First-principles data

DFT (r2SCAN) predicts that the (110) surface of RuSe2 in Pa-3 has a surface energy of 1.36 J/m².